Simulation summary

Ag on the Cu site at the (101)[010] symmetric tilt grain boundary in θ-CuAl2, substituting for Cu on the boundary plane, one solute atom per 0.92 nm²
functional: r2SCAN
remark: not checked against measurements; a lower structure of the clean boundary exists
segregation energy from a substitutional site in bulk CuAl2 (negative if bound): -0.23 eV

Si substituting for Cu at the coincidence interface of Al-terminated θ-CuAl2(001) with O-terminated α-quartz SiO2(0001), substituting on the most open Cu site, one solute atom per 1.08 nm², matched at 3:5 surface cells, rotated by 15°, SiO2 strained by 3.5% and -0.4%
functional: r2SCAN
remark: not checked against measurements; an idealized interface, with no sites tried inside the SiO2; the partner has distorted
segregation energy from a substitutional site in bulk CuAl2 (negative if bound): -0.07 eV

S substituting for Al at the coincidence interface of Al-terminated θ-CuAl2(001) with two sheets of graphene, substituting for Al 1.1 Å from the interface plane, one solute atom per 1.08 nm², matched at 3:20 surface cells, rotated by 15°, graphene strained by 3.5% and -0.4%
functional: r²SCAN+rVV10
remark: not checked against measurements; an idealized interface, with no sites tried inside the graphene; the solute relaxes over 1 Å off that site
segregation energy from a substitutional site in bulk CuAl2 (negative if bound): -1.25 eV